Calculated properties

## pristine monoclinic ZrO2(-111), surface Zr atom (bonded to 6 O, and to O of the adsorbate; 1.1 Å below the adsorbate-free surface's top heavy atom; one of 2 alike) beside the adsorbed product of the step MoO2Cl2 → MoO2Cl* + Cl*, adsorbed at an areal density of 0.75/nm²
HSE06 ΔSCF on r2SCAN+rVV10 geometries results
remark: its lab check passed, but had no case like this; its calibration, in a metal, may not carry over; the product may have lower forms; less sure for a transition metal in a compound
core-level Zr 3d5/2 binding energy (from the vacuum level of the adsorbate-free surface, calibrated to one measured line): 186.68 eV